{"formula": "orthorhombic zinc germanium nitride", "xc": "r²SCAN+rVV10", "incompressibility [GPa]": 190}
{"formula": "half-Heusler ScNiSb", "case": "carriers: holes", "xc": "a thermal average over PBEsol's bands (fitted to HSE06's, with spin-orbit coupling)", "conductivity effective mass of holes from the HSE06 band structure [m_e]": 0.411}
{"formula": "Li3CuZn2Ge2", "sg": "P-4m2", "xc": "DFT (r2SCAN)", "calculated energy gap [eV]": 0.00}
{"formula": "Cs2CdGeTe4", "sg": "Fddd", "case": "temperature: 300", "xc": "r²SCAN+rVV10", "c-axis κ_lat at 300 K from first-principles Boltzmann transport (r²SCAN) [W/(m·K)]": 0.29}
{"formula": "ScZr2N2", "sg": "Immm", "xc": "phonons alone in r²SCAN, at 300 K", "electron MFP at 300 K (r²SCAN, incl. SOC correction if any) [nm]": 3.8, "resistivity due to phonon scattering at 300 K, calculated with the r2SCAN functional and any correction for spin-orbit interaction [μΩ cm]": 39.30}
{"formula": "TaNb6Al", "sg": "Pmm2", "xc": "isotropic Eliashberg theory in r²SCAN", "T_c (isotropic Migdal–Eliashberg) [K]": 4.1}
{"formula": "CsAlO2 (cesium aluminate)", "sg": "I4/mmm", "xc": "r²SCAN0", "calculated energy gap [eV]": 5.93}
{"formula": "As4S6 (arsenic trisulfide)", "sg": "Fd-3m", "xc": "r²SCAN+rVV10", "calculated energy gap [eV]": 2.18, "experimental value": "As4S6 (monoclinic, P21/c): band gap 2.5 eV"}
{"formula": "CoHf2NbS6", "sg": "R-3", "case": "wavelength: 633, thickness: 10", "xc": "DFT (r2SCAN)", "solar absorption efficiency of a flat surface [%]": 65, "T_vis (daylight, 10 nm thick film) [%]": 47, "spectrally averaged (400–700 nm) volume-normalised absorption of a small nanosphere in water [μm² per μm³]": 13.0, "spectrally averaged (700–1350 nm) volume-normalised absorption of a small nanosphere in water [μm² per μm³]": 5.9, "imaginary part of the interband dielectric function averaged over 800–2500 nm": 11.2}
{"formula": "FeOF (iron oxyfluoride)", "sg": "P-6m2", "case": "temperature: 300, grain: 50", "xc": "Boltzmann equation in PET-OMat, on a structure that the potential relaxed and DFT didn't", "direction-averaged κ_L for 50 nm grains at 300 K from the phonon BTE with an MLIP [W/(m·K)]": 9.74}
{"formula": "Sr3SnO4", "sg": "I-43m", "xc": "hybrid DFT (HSE06)", "calculated energy gap [eV]": 2.53}
{"formula": "SrAs", "sg": "P-62m", "case": "temperature: 300, grain: 50", "xc": "Boltzmann equation in PET-MAD, on a structure that the potential relaxed and DFT didn't", "direction-averaged κ_L for 50 nm grains at 300 K from the phonon BTE with an MLIP [W/(m·K)]": 2.20}